First-principles data

Q: What does DFT (PBE) give for disilver telluride (I4/mmm) (remark: doubtful: it includes the strain energy of another functional's geometry)?
A: The energy relative to the P21/c structure is 36.10 meV/atom.

Task: estimate the PW91 result for cubic hafnium(IV) oxide (Fm-3m).
Answer: energy relative to the P21/c structure 86.47 meV/atom